First-principles data

crystal & case & theory & shortest Cu-Ru distance from the solute [Å] & Bader charge of the Cu solute [e] & Voronoi volume of the Cu solute [Å³] \\
\hline
Cu at the Σ7 (0001) twist boundary in hexagonal close-packed Ru & site of lowest segregation energy, one solute atom per 1.33 nm² & r2SCAN meta-GGA & 2.47 & 0.05 & 14.3 \\